When a slab model of the orthorhombic Pca21 ZrO₂ (001) surface (free-standing, 6 cation layers) (polar axis c, 1×2 cell, with 2 × (OH⁻ added on the positive face and H⁺ added on the negative face), doped with 1 Al for Zr and 1 interstitial H per 53 Å² cell, dopants in the outermost cation layer at the polarization's negative face) is calculated with one-shot HSE06 on r2SCAN+rVV10 orbitals and geometries (remark: not checked against measurements; sensitive to the arrangement of H; the k-mesh can miss a band edge), the ionization potential (IP) on the positive-polarization side is 7.43 eV, the ionization potential (IP) of the negative polar face is 7.93 eV, the electron affinity χ of the positively poled surface is 2.22 eV, the electron affinity of the negative polar surface is 2.72 eV and the calculated band-gap energy (counting any surface states) is 5.21 eV.

When a vacuum-separated Hf₀.₅Zr₀.₅O₂ (-111) slab containing 6 cation layers and constructed from the monoclinic structure (space group P21/c) (Hf and Zr in alternate planes, bare, doped with 1 Si for Hf per 44 Å² cell, dopants in the second cation layer) is calculated with r2SCAN+rVV10 (remark: not checked against measurements; the k-mesh can miss a band edge), the ionization potential (IP) at the face nearest the dopants is 6.42 eV, the ionization energy at the surface far from the dopants is 6.83 eV, the electron affinity (EA) at the face closest to the dopants is 2.69 eV, the electron affinity (EA) at the face farther from the dopants is 3.10 eV and the calculated band-gap energy (counting any surface states) is 3.73 eV.

We ran r2SCAN+rVV10 on a free-standing θ-Al₂O₃(100) slab (C2/m) with 3 cation layers (indexed on a 11.8 × 2.9 × 5.6 Å cell, bare) (remark: the same calculation in HSE06 missed its lab check; the k-mesh can miss a band edge) and found that its E_vac − E_VBM(bulk) on the side with the higher vacuum level is 9.66 eV and its bulk-based ionization potential (IP) of the surface with lower E_vac is 7.01 eV.

We ran r2SCAN+rVV10 on a free-standing (111) film of 8 cation layers cut from polar orthorhombic (Pca21) Hf0.5Zr0.5O2 (polar axis c, Hf and Zr in alternate planes, with 4 × (O replaced by 2 F) on each face per 45 Å² cell) (remark: the same calculation in HSE06 missed its lab check; the k-mesh can miss a band edge) and found that its ionisation energy I from bulk Ev at the surface with positive bound charge is 7.79 eV and its E_vac − E_VBM(bulk) at the negative polar surface is 10.61 eV.

We ran r2SCAN+rVV10 on a suspended 6-cation-layer-thick TiO₂ membrane cut parallel to the (101) plane of anatase (I41/amd) (2×1 cell, bare) (remark: not checked against measurements; the k-mesh can miss a band edge) and found that its mean ionization potential (IP) of the top and bottom surfaces is 7.70 eV, its EA (average of both surfaces) is 5.09 eV and its calculated band-gap energy (counting any surface states) is 2.60 eV.

When a freestanding nanosheet of polar Pmn2_1-phase HfO₂ with (010) faces and 2 cation layers (indexed on a 3.4 × 5.1 × 3.8 Å cell, bare) is calculated with r2SCAN+rVV10 (remark: not checked against measurements; the k-mesh can miss a band edge), the mean ionization potential (IP) of the top and bottom surfaces is 8.25 eV, the EA (average of both surfaces) is 3.11 eV and the calculated band-gap energy (counting any surface states) is 5.13 eV.

We ran r2SCAN+rVV10 on a free-standing (001) film of 6 cation layers cut from polar orthorhombic (Pca21) ZrO2 (polar axis c, at +1.5% biaxial strain, with 1 × (OH⁻ added on the positive face and H⁺ added on the negative face) per 27 Å² cell) (remark: the same calculation in HSE06 missed its lab check; sensitive to the arrangement of H; the k-mesh can miss a band edge) and found that its ionisation energy I from bulk Ev at the surface with positive bound charge is 6.81 eV and its E_vac − E_VBM(bulk) at the negative polar surface is 6.60 eV.

When a free-standing (0001) film of 4 cation layers cut from hexagonal (P-3m1) La2O3 (indexed on a 3.9 × 3.9 × 6.1 Å cell, 2×2 cell, with 5 H2O taken up on each face per 53 Å² cell) is calculated with r2SCAN+rVV10 (remark: not checked against measurements; the film left that phase as it relaxed, and what it became depends on the search; the phase may yet survive in DFT; sensitive to the arrangement of H; the k-mesh can miss a band edge), the mean ionization potential (IP) of the top and bottom surfaces is 5.31 eV, the EA (average of both surfaces) is 1.04 eV and the calculated band-gap energy (counting any surface states) is 4.27 eV.

When a free-standing (100) nanosheet of β-Ga₂O₃ (C2/m) containing 6 layers of cations (indexed on a 12.2 × 3.0 × 5.8 Å cell, 2×1 cell, with 1 × (O added as a peroxide) on each face per 35 Å² cell) is calculated with one-shot HSE06 on r2SCAN+rVV10 orbitals and geometries (remark: not checked against measurements; the k-mesh can miss a band edge), the mean ionization potential (IP) of the top and bottom surfaces is 7.91 eV, the EA (average of both surfaces) is 4.51 eV and the calculated band-gap energy (counting any surface states) is 3.40 eV.

When a slab model of the orthorhombic Pca21 HfO₂ (001) surface (free-standing, 6 cation layers) (polar axis c, 1×2 cell, with 2 × (OH⁻ added on the positive face and H⁺ added on the negative face), doped with 1 Si for Hf per 52 Å² cell, dopants in the middle layers) is calculated with r2SCAN+rVV10 (remark: not checked against measurements; sensitive to the arrangement of H; the k-mesh can miss a band edge), the ionization potential (IP) on the positive-polarization side is 7.01 eV, the ionization potential (IP) of the negative polar face is 4.90 eV, the electron affinity χ of the positively poled surface is 3.85 eV, the electron affinity of the negative polar surface is 1.74 eV and the calculated band-gap energy (counting any surface states) is 3.16 eV.

When a free-standing (100) film of 8 cation layers cut from rock salt (Fm-3m) MgO (2×2 cell, with 4 H2O taken up on each face per 35 Å² cell) is calculated with r2SCAN+rVV10 (remark: not checked against measurements; sensitive to the arrangement of H; the k-mesh can miss a band edge), the mean ionization potential (IP) of the top and bottom surfaces is 4.99 eV, the EA (average of both surfaces) is 1.05 eV and the calculated band-gap energy (counting any surface states) is 3.94 eV.

When a free-standing fluorite-type CeO₂ (Fm-3m) nanosheet with (110) faces and 8 cation layers (bare) is calculated with one-shot HSE06 on r2SCAN+rVV10 orbitals and geometries (remark: this method missed its lab check; the k-mesh can miss a band edge), the ionisation energy from the bulk band edge (mean of both faces) is 6.04 eV.

We ran one-shot HSE06 on r2SCAN+rVV10 orbitals and geometries on a slab model of the orthorhombic Pca21 ZrO₂ (100) surface (free-standing, 6 cation layers) (polar axis c, 1×2 cell, bare, doped with 1 Ge for Zr per 51 Å² cell, dopants in the second cation layer) (remark: not checked against measurements; includes the doped film's leaving its phase; the k-mesh can miss a band edge) and found that its ionization potential (IP) at the face nearest the dopants is 8.35 eV, its ionization energy at the surface far from the dopants is 8.40 eV, its electron affinity (EA) at the face closest to the dopants is 3.20 eV, its electron affinity (EA) at the face farther from the dopants is 3.24 eV and its calculated band-gap energy (counting any surface states) is 5.16 eV.

When a free-standing (0001) film of 4 cation layers cut from layered hexagonal (P63/mmc) AlN (indexed on a 3.3 × 3.3 × 4.1 Å cell, bare) is calculated with HSE06 on r2SCAN+rVV10 geometries (remark: not checked against measurements; the k-mesh can miss a band edge), the mean ionization potential (IP) of the top and bottom surfaces is 6.27 eV, the EA (average of both surfaces) is 1.50 eV and the calculated band-gap energy (counting any surface states) is 4.77 eV.

When a slab model of the orthorhombic Pca21 ZrO₂ (100) surface (free-standing, 6 cation layers) (polar axis c, 1×2 cell, bare, doped with 1 La for Zr and 1 interstitial H per 51 Å² cell, dopants in the outermost cation layer) is calculated with r2SCAN+rVV10 (remark: not checked against measurements; the doped film is only metastable; the k-mesh can miss a band edge), the ionization potential (IP) at the face nearest the dopants is 6.68 eV, the ionization energy at the surface far from the dopants is 7.58 eV, the electron affinity (EA) at the face closest to the dopants is 2.67 eV, the electron affinity (EA) at the face farther from the dopants is 3.57 eV and the calculated band-gap energy (counting any surface states) is 4.02 eV.